Within r2SCAN, the (10-1) surface of Fe3Ir8 (C2/m) is found to have a specific surface energy of 2.75 J m-2.
Within r2SCAN, the (01-12) facet of Pd4Ag (R-3m, No. 166) is found to have a specific surface energy of 1.52 J m-2.
The (0001) facet of Rb3LaSb2O6 (P-3m1, No. 164) was studied in r2SCAN, where its specific surface energy equals 0.24 J m-2.
The (110) surface of In2AlAs3 (I-4m2) was studied in r2SCAN, where its specific surface energy equals 0.85 J m-2.
The (111) surface of TiFe5 (Cmmm) was studied in r2SCAN, where its specific surface energy equals 2.36 J m-2.
The (201) facet of Rh16Pt7Cu (Cm, No. 8) was studied in r2SCAN, where its specific surface energy equals 2.47 J m-2.
The (110) facet of Hf2Ni4Cu3 (C2/m, No. 12) (NM calculation) was studied in r2SCAN, where its specific surface energy equals 2.20 J m-2.
Within r2SCAN, the (101) facet of ScAl31Sb16P16 (C2, No. 5) is found to have a specific surface energy of 0.93 J m-2.
Within r2SCAN, the (130) facet of HfZr2N4 (Cmc21, No. 36) is found to have a specific surface energy of 1.66 J m-2.
The (201) facet of Ti4TaMo (C2/m, No. 12) was studied in r2SCAN, where its specific surface energy equals 2.17 J m-2.
The (21-30) facet of Nb3Se4 (P63/m, No. 176) was studied in r2SCAN, where its specific surface energy equals 0.75 J m-2.
Within r2SCAN, the (112) facet of YRhZn2 (Cmcm, No. 63) is found to have a specific surface energy of 1.28 J m-2.
The (010) facet of ZrCrMn (Pm, No. 6) was studied in r2SCAN, where its specific surface energy equals 1.95 J m-2.
Within r2SCAN, the (100) facet of Mg3Rh3Ga (Cmmm, No. 65) is found to have a specific surface energy of 1.45 J m-2.
The (110) facet of CuGaTeS (Cc, No. 9) was studied in r2SCAN, where its specific surface energy equals 0.43 J m-2.
The (331) facet of Hf6Co7Al16 (Fm-3m, No. 225) was studied in r2SCAN+rVV10, where its specific surface energy equals 2.36 J m-2.
The (001) surface of Cu2VO3(PO4) (Cc) was studied in r2SCAN+U+rVV10 (remark: may be polar), where its specific surface energy equals 0.82 J m-2.
Within r2SCAN+rVV10, the (101) surface of In5AsP4 (I-4) is found to have a specific surface energy of 1.00 J m-2.
The (11-20) surface of alpha-GeTe (R3m) was studied in r2SCAN, where its specific surface energy equals 0.34 J m-2.
The (120) facet of CdZn4Te5 (I-4, No. 82) was studied in r2SCAN, where its specific surface energy equals 0.31 J m-2.
The (213) facet of RhCu3 (I4/mmm, No. 139) was studied in r2SCAN, where its specific surface energy equals 1.91 J m-2.
Within r2SCAN+rVV10, the (011) facet of CaPb23O24 (Amm2, No. 38) is found to have a specific surface energy of 0.47 J m-2.
Within r2SCAN, the (001) facet of Ta4CoBe (I422, No. 97) (NM calculation) is found to have a specific surface energy of 2.92 J m-2.
The (20-21) facet of CaZn2As2 (P-3m1, No. 164) was studied in r2SCAN+rVV10, where its specific surface energy equals 0.80 J m-2.